{"formula": "an O vacancy near the interface of nitrided SiO2 on the polar faces of 4H-SiC", "case": "3.9 Å into the amorphous SiO2 from interface 1, the Si face, (0001), of 4H-SiC against nitrided SiO2, at a site bonded to 2 Si", "xc": "HSE06 hybrid DFT", "remark": "one site in one model; a metastable level; not converged with the cell's size; this method missed its lab check", "vertical transition level for charge +2 to +1 above the VBM of 4H-SiC [eV]": 3.14, "ionic relaxation energy in charge state +1 after a vertical transition from charge state +2 [eV]": 2.16, "configuration-coordinate difference ΔQ between the +2 and +1 charge states [amu^½ Å]": 3.8}